First-principles data

Compound & Symmetry & Theory & Remark & E_form [eV per atom] \\
\hline
PbZn4Se5 & R3m & LAK & doubtful: it includes the strain energy of another functional's geometry & -0.77 \\
Ga5AlP4As2 & Cm & r²SCAN & doubtful: it includes the strain energy of another functional's geometry & -0.52 \\
Ir6Fe3GeSi2 & #164 & AM05 & doubtful: it includes the strain energy of another functional's geometry & -0.20 \\
FeNbSb half-Heusler & - & r2SCAN+rVV10 & - & -0.27 \\
Ge3SO6 & #11 & rev-vdW-DF2 & - & -1.34 \\
NiPd2Si6 & #71 & SevenNet-l3i5 (machine-learned potential) & - & -0.29 \\
CdPtLu4 & #216 & SevenNet-0 (machine-learned potential) & - & -0.64 \\
MoTeO6 & Pmn21 & GGA-PBE & doubtful: it includes the strain energy of another functional's geometry & -0.96 \\
Sn2Pb3Ge5 & I-4m2 & PET-OMat-S (machine-learned potential) & - & 0.17 \\
Mg2Li4SiGeO8 & #6 & r²SCAN & doubtful: it includes the strain energy of another functional's geometry & -2.58 \\
Bi2O2Te & #139 & DFT-LDA & - & -1.14 \\
AlSmGe & #109 & DFT-LDA & - & -0.65 \\
Hf3GeO8 & Amm2 & MACE-MPA-0 (machine-learned potential) & - & -3.11 \\
MoWV2S8 & #187 & RPBE & doubtful: it includes the strain energy of another functional's geometry & -0.75 \\
GaIn3N3As & #156 & GGA-PBE & doubtful: it includes the strain energy of another functional's geometry & 0.17 \\
Pb3Si & #156 & rVV10 & - & 0.46 \\